Calculated properties

gaseous WHCl2, name: dichlorohydridotungsten; ωB97M-V//ωB97X-D3(BJ) (remark: the doublet is spin-contaminated, so the true gap may differ much); E_el(doublet) − E_el(quartet): 0.46 eV
surface-hydroxylated α-Al₂O₃(0001) with bridge-bonded OH at an areal density of 15.3 nm⁻², band of the antisymmetric C-H stretch of CH3 bonded to N (the lower in wavenumber of 2 such; 2 modes per cell) at the reacting site after the step O-H* + SiMe2(NMe2)2 → O-SiMe2(NMe2)* + HNMe2, cell covering 1.4 square nanometres; rev-vdW-DF2 (remark: the product may have lower forms); average interatomic distance in the bonds that stretch: 1.109 Å
boron interstitial in amorphous Ta₄N₅, starting positions at the largest voids, after relaxation, mean over sites; PBEsol on r2SCAN geometries (remark: the same calculation in r2SCAN missed its lab check; a learned potential made the glass; the glass settled further at some sites; single hops understate the barrier to diffusion); lowest barrier for a single hop: 1.27 eV; solution energy at the easiest hop's saddle against bulk B: 1.32 eV
diamond cubic Si (Fd-3m), Ga migration by the vacancy mechanism, path: the lowest for long-range travel, on Si's site, paired with a vacancy of Si, charge 0; DFT-PBEsol; barrier height for migration: 0.94 eV
(0001) surface of β-Si₃N₄ with 6.0 OH and 6.0 NH groups per square nanometre, MoO2Cl2 adsorbed on a full inhibitor layer of (dimethylamino)trimethylsilane (bound by SiMe3(NMe2) + H* → SiC3H9* + C2H7N; 2.0 per nm²), less one molecule per cell,, cell footprint 1.50 nm²; rev-vdW-DF2//r2SCAN+rVV10 (remark: not checked against measurements; the slab has a lower form); adsorption energy of the intact molecule, negative when bound: -0.53 eV
bixbyite In₂O₃, substitutional silver on the indium site (Ag_{In}), In site with C2 symmetry, neutral charge state, defect concentration 1 × 10²⁰ cm⁻³; PBEsol (partly with r2SCAN force constants) + T-matrix and Boltzmann transport (remark: the same calculation in r2SCAN missed its lab check; the change in the bonds probably reaches beyond the atoms calculated); average inverse phonon lifetime due to defects at 0.5 THz: 0.016 ns⁻¹; average inverse phonon lifetime due to defects at 1 THz: 0.23 ns⁻¹; average inverse phonon lifetime due to defects at 1.5 THz: 1.1 ns⁻¹; average inverse phonon lifetime due to defects at 2 THz: 4.0 ns⁻¹; average inverse phonon lifetime due to defects at 3 THz: 20 ns⁻¹; average inverse phonon lifetime due to defects at 4 THz: 30 ns⁻¹
reaction Cu(acac)2* → Cu(acac)* + acac* on Al-terminated θ-CuAl2(001) precovered with 1.6 acac per nm², 1.83 nm² cell, acac: acetylacetonate; harmonic transition-state theory on optB88-vdW//rev-vdW-DF2 (remark: the same calculation in rev-vdW-DF2 missed its lab check on clean surfaces' barriers; the barrier may be far too high, as the path may not begin at the reactant's lowest pose; the saddle has no imaginary mode on a rigid slab; the surface itself rearranges; may be too fast, as any rise to the separated fragments isn't counted); log10 of the reactive uptake coefficient at 300 °C, excluding site blocking by the layer: 0.0
pristine surface of amorphous InGaZnO₄, N atom (bonded to 3 Si, and to Zn of the surface) of intact adsorbed trisilylamine, adsorbed at a surface density of 0.86 × 10¹⁴ per cm²; r2SCAN ΔSCF on r2SCAN+rVV10 geometries (remark: not checked against measurements; one small patch, and a learned potential made the glass; at best metastable, as a reacted form is lower); N 1s chemical shift referenced to the nitrogen atom bonded to 3 Si in the free SiH₃(NSi₂H₆) molecule: -0.30 eV; initial-state term of ΔE_B(N 1s) relative to N attached to 3 Si in SiH₃(NSi₂H₆) gas: 1.30 eV; final-state relaxation contribution to the N 1s chemical shift from nitrogen bonded to 3 silicon atoms in the free SiH₃(NSi₂H₆) molecule: -1.60 eV
wurtzite GaN doped with 16.7% Sc on the cation sites, (0001) film, ε_xx = ε_yy = -3%, single SQS cell (Ga₄₀Sc₈N₄₈); DFT-PBEsol (remark: not checked against measurements); lattice parameter a: 3.141 Å; unit-cell parameter c: 5.318 Å
Ir (Fm-3m), free-standing 1.09 nm thick (110) film, 8 atomic layers; DFT-r2SCAN (remark: magnetic here, unlike the bulk, perhaps spuriously); relaxed d_1,2 (top layer = 1): 1.158 Å; relaxed d_2,3 (top layer = 1): 1.449 Å; relaxed d_3,4 (top layer = 1): 1.366 Å
a-HfO₂ with an OH site density of 6.7 sites/nm², reaction [C4H9O3P]H* + MoO2Cl2 → [C4H9O3P]MoO2Cl* + HCl at a full inhibitor layer of butylphosphonic acid (bound by BuPO3H2 + OH* → PC4H10O3* + H2O; 3.3 per nm²), at a gas pressure of 10 Pa, in a 1.19 nm² simulation cell; transition-state theory on ωB97M-V//r2SCAN+rVV10 (remark: not checked against measurements; an unconfirmed saddle; one patch of a glass that a learned potential made; the separated products may be too high; with estimated vibrations); common logarithm of the net per-site reaction rate in s⁻¹ at 250 °C, competition from other reactions ignored: -0.1; common logarithm of the net per-site reaction rate in s⁻¹ at 400 °C, competition from other reactions ignored: -0.2; common logarithm of the net per-site reaction rate in s⁻¹ at 550 °C, competition from other reactions ignored: -0.3
gaseous Ta(NtBu)(NMe2)2, name: (tert-butylimido)bis(dimethylamido)tantalum; ωB97M-V without VV10//ωB97X-D3(BJ); net dipole moment: 2.26 D
reaction 1/3 Ru(s) + Zn(C2H5)2(g) → 1/3 RuZn3(s) + 3/2 C(s) + 5/2 CH4(g); RPBE//rev-vdW-DF2 (remark: this method missed its lab check, putting depositions too far uphill); electronic energy of reaction: -2.00 eV; ΔG_rxn (200 °C, each gas at 1 bar): -2.76 eV; ΔG_rxn (300 °C, each gas at 1 bar): -2.90 eV; ΔG_rxn (400 °C, each gas at 1 bar): -3.03 eV
hydroxylated MgO(111), with 13.1 bridging OH per nm²; r2SCAN+rVV10 (remark: a thin slab's edges, which may be those of its other face); valence band maximum relative to vacuum: -3.82 eV
amorphous In-Ga-O with In:Ga = 1:2, O atom (bonded to 2 In and 1 Ga; 2.77 Å from the defect) at interstitial H (charge +1; as a hydroxyl; nearest metals Ga at 2.3 Å, In at 2.5 Å, In at 2.5 Å, Ga at 2.7 Å and Ga at 2.9 Å); DFT-r2SCAN (remark: not checked against measurements; a learned potential made the glass; without the cell's charged background, about 0.2 eV higher per unit of positive charge; with the core hole its sign may differ); initial-state chemical shift of the O 1s binding energy from its mean in the defect-free film: -0.40 eV; defect-induced initial-state shift in the O 1s binding energy of the same atom: 0.17 eV
cluster of 4 Ni atoms on the bare TiN(100) surface, prior to any reaction with the substrate; r2SCAN+rVV10 (remark: this method missed its lab check); energy of the heaped or upright form less the flat-lying form: 0.19 eV